First-principles data

Within HSE12s, orthorhombic BiSc3Te2(001) surface (Immm, orthorhombic) (6.2 Å thin film) is found to have a mean density of states in a window of roughly ±0.2 eV centred on EF of 0.392 states/eV per atom. Within DFT-HSE06, tetragonal MoNb5Ti2(100) surface (I4/mmm, tetragonal) (4.6 Å thin film) is found to have a mean density of states in a window of roughly ±0.2 eV centred on EF of 1.109 states/eV per atom. tetragonal NiPt3Fe4(110) surface (P4/mmm, tetragonal) (3.8 Å thin film) was studied in DFT-HSE06 (remark: doubtful: the cells may be in different spin or electronic states, so their differences needn't come from the stated change), where its mean density of states in a window of roughly ±0.2 eV centred on EF equals 0.305 states/eV per atom, its spin polarisation near the Fermi level equals -8.51 % and its max. atomic spin moment ms equals 3.571 μ_B. The (10-10) surface of Y6MoSb2 (P-62m) (7.0 Å film) was studied in BEEF-vdW, where its mean density of states in a window of roughly ±0.2 eV centred on EF equals 0.796 states/eV per atom. Within DFT-HSE06, hexagonal AlMgCa (P-62m, hexagonal) (remark: doubtful) is found to have a mean density of states in a window of roughly ±0.2 eV centred on EF of 0.466 states/eV per atom. trigonal AlGa2Ni3 (P-3m1, trigonal) was studied in BLYP, where its mean density of states in a window of roughly ±0.2 eV centred on EF equals 0.415 states/eV per atom. Within DFT-PBEsol, the (100) surface of Nb2Pd (Fmmm) (9.0 Å film) is found to have a mean density of states in a window of roughly ±0.2 eV centred on EF of 1.191 states/eV per atom. trigonal Ga2Ni2YMg(10-10) surface (P-3m1, trigonal) (14.4 Å thin film) was studied in DFT-r2SCAN, where its mean density of states in a window of roughly ±0.2 eV centred on EF equals 0.647 states/eV per atom. Within DFT-PBEsol, tetragonal AlAg(100) surface (P4/nmm, tetragonal) (8.6 Å thin film) is found to have a mean density of states in a window of roughly ±0.2 eV centred on EF of 0.397 states/eV per atom. tetragonal Ag5Zr(110) surface (P4/mmm, tetragonal) (4.1 Å thin film) was studied in DFT-HSE06 (remark: doubtful), where its mean density of states in a window of roughly ±0.2 eV centred on EF equals 0.650 states/eV per atom. tetragonal In5Ti2Zr(100) surface (I4/mmm, tetragonal) (8.5 Å thin film) was studied in DFT-r2SCAN, where its mean density of states in a window of roughly ±0.2 eV centred on EF equals 0.810 states/eV per atom. tetragonal CuAgLaGe2(100) surface (I-4m2, tetragonal) (8.5 Å thin film) was studied in DFT (LDA), where its mean density of states in a window of roughly ±0.2 eV centred on EF equals 0.540 states/eV per atom.